1. rhombohedral gadolinium nickelate (space group R$\bar{3}$c, rhombohedral), Sr$_{Gd}$ defect, 1/8 substitution: PBEsol substitutional energy 2.42 eV
2. rhombohedral Sc$_{4}$Au$_{3}$In (space group R$\bar{3}$m, rhombohedral): HSE06 calculated energy gap 0.00 eV
3. monoclinic YLuBiSbO$_{8}$ (space group C2, monoclinic): PBEsol E$_{form}$ -2.23 eV per atom
4. UPS (space group P4/nmm), (100) surface, 7.4 Å film: PBEsol average nearest-neighbour interatomic distance 2.632 angstrom, film thickness t from the outermost nuclear positions 5.874 angstrom, smallest interatomic separation 2.433 angstrom
5. rhombohedral CsCrSe$_{2}$ (11$\bar{2}$0) surface (space group R$\bar{3}$m, rhombohedral), thickness t = 5.8 Å: r²SCAN+rVV10 (remark: doubtful: it includes the strain energy of another functional's geometry) E$_{surf}$ 0.56 J/m²
6. xifengite (Fe$_{5}$Si$_{3}$), Mo$_{Fe}$ defect (15-fold site), 1/20 substitution: r2SCAN (remark: doubtful: the cells may differ in a second way, such as a distortion that only some of them made, so their differences needn't come from the stated change) c-axis length 4.665 angstrom, mean dopant-site bond length (CN = 15) 2.754 angstrom, relative change in volume per atom 1.924 %
7. monoclinic disodium cyanamide (010) surface (space group C2/m, monoclinic), thickness t = 4.9 Å: HSE06 average nearest-neighbour interatomic distance 1.682 angstrom, film thickness t from the outermost nuclear positions 2.533 angstrom, smallest interatomic separation 1.231 angstrom
8. inverse Heusler Mn$_{2}$CoSb (110) surface, thickness t = 8.3 Å: r2SCAN (remark: doubtful) WF 4.46 eV
9. trigonal Ta$_{2}$WAlC$_{2}$ (space group P3m1, trigonal), Hf$_{Ta}$ defect (site 3 of 4), 1/16 substitution: PBEsol (remark: doubtful: the cells may differ in a second way, such as a distortion that only some of them made, so their differences needn't come from the stated change) substitutional energy -0.58 eV
10. hexagonal NbAu$_{2}$ (11$\bar{2}$0) surface (space group P6/mmm, hexagonal), thickness t = 9.2 Å: r2SCAN E$_{surf}$ 1.90 J/m²
11. monoclinic MgTl$_{2}$Cl$_{4}$ (010) surface (space group C2/m, monoclinic), thickness t = 9.5 Å: HISS electron affinity (EA) 2.70 eV
12. monoclinic Zr$_{6}$N (space group C2/m, monoclinic), C$_{N}$ defect, 1/4 substitution: r2SCAN electronic density of states near the Fermi level (within about 0.4 eV) 0.835 states/eV per atom